Computed values

compound & space group & system & functional & remark & result \\
\hline
CaBiO2I & I4mm & (100) surface, 6.0 Å film & DFT-HSE06 & - & electron affinity χ 3.17 eV \\
orthorhombic Cs3VO2S2 & Imm2 & (100) surface plane, 16.3 Å film & DFT-PBEsol & doubtful: the cells may differ in a second way, such as a distortion that only some of them made, so their differences needn't come from the stated change & E_surf 0.07 J m-2 \\
tetragonal Ni6In2C & P4/mmm & Cl on the C site, 1 in 4 & r2SCAN+rVV10 & - & DOS within ~0.4 eV of EF 0.715 states/eV per atom \\
B19 MoRh & - & (100) surface plane, 13.1 Å film & DFT-r2SCAN & - & E_surf 2.43 J m-2 \\
tetragonal Lu2Ni2In & P4/mbm & (100) surface plane, 7.2 Å film & HISS+SOC & doubtful: it includes the strain energy of another functional's geometry & E_surf 1.47 J m-2 \\
triclinic ScHf5N5 & P-1 & neutral native N interstitial, 33-atom cell, from the pure elements & optB88-vdW & doubtful: it includes the strain energy of another functional's geometry & defect formation energy -4.20 eV \\
HfZrTi2S8 & - & 2D sheet & DFT-r2SCAN & - & unit cell dimension a 3.559 Å; b 12.31 Å; thickness between the outermost atoms 2.875 Å \\
Hf3TiPd2 & P4mm & (110) surface, 4.6 Å film & DFT-HSE06 & - & work function Φ 4.07 eV \\
MgAl2O4 & Cmcm & Cd substituting for Mg, 1 in 6 & DFT-PBEsol & - & ΔE_sub 4.07 eV \\
tetragonal Ti5WMn4 & P4/mmm & neutral Mn antisite on the W site, 40-atom cell, from the pure elements & DFT-PBEsol & doubtful & defect formation energy -0.33 eV \\
tetragonal RhIn2 & I4/mcm & (101) surface plane, 6.4 Å film & DFT-r2SCAN & doubtful: the cells may differ in a second way, such as a distortion that only some of them made, so their differences needn't come from the stated change & DOS within ~0.2 eV of EF 0.534 states/eV per atom \\
rhombohedral MgFe6Ge4 & R-3m & - & MACE-MPA-0 (machine-learned potential) & - & atomic volume 13.3 Å³/atom \\
monoclinic InAlTe3 & Cc & (010) surface plane, 19.3 Å film & TASK & - & electron affinity χ 3.80 eV \\
Ir6NiGa5 & Immm & - & DFT-PBEsol & - & speed of sound (longitudinal, polycrystalline) 4.767 km/s; aggregate shear-wave velocity VS 2.273 km/s; Debye characteristic temperature from elastic data 319.9 K \\
tetragonal Ga2AlTe4 & I-42m & - & PET-OMAD-S (machine-learned potential) & - & bulk modulus B 23 GPa \\
tetragonal EuBi2O4Br & P4/mmm & Ti on the Eu site, 1 in 4 & SevenNet-0 (machine-learned potential) & - & ΔE_sub -0.32 eV \\